crystal & case & theory & remark & E$_{rem}$, lowest value among the sites found, any ligands sourced from the surface [eV] \\
\hline
initially bare GaN(10-10), after adsorbing 4.1 HBr per nm² & removal of one surface atom as NH3(g), 0.99 nm² cell & RPBE//r2SCAN+rVV10 & not checked against measurements; an upper bound & 4.65 \\
(2×1) Ge(100) with Cl on every dimer atom, one each, after 6.3 nm⁻² of the Cl is displaced by F & removal of one surface atom as GeF4(g), surface area of 1.28 nm² per cell & r2SCAN+rVV10 & not checked against measurements; an upper bound & 3.77 \\